{"formula": "La4SrSe5", "sg": "I4/mmm, No. 139", "xc": "r2SCAN+rVV10", "mean Bader charge (Sr) [e]": 1.44, "mean Bader charge (La) [e]": 1.55, "mean Bader charge (Se) [e]": -1.53}
{"formula": "Rh5Th2Ge2", "sg": "P4/mmm, No. 123", "xc": "r²SCAN", "mean Bader charge (Th) [e]": 1.84, "mean Bader charge (Rh) [e]": -0.71, "mean Bader charge (Ge) [e]": -0.06}
{"formula": "La3AsS5Br2", "sg": "Cc, No. 9", "xc": "r2SCAN+rVV10", "mean Bader charge (La) [e]": 1.97, "mean Bader charge (As) [e]": 0.81, "mean Bader charge (S) [e]": -1.06, "mean Bader charge (Br) [e]": -0.71}
{"formula": "W2AlMnO8", "sg": "P-1, No. 2", "xc": "r2SCAN+U", "mean Bader charge (Mn) [e]": 1.62, "mean Bader charge (Al) [e]": 2.60, "mean Bader charge (W) [e]": 3.02, "mean Bader charge (O) [e]": -1.28}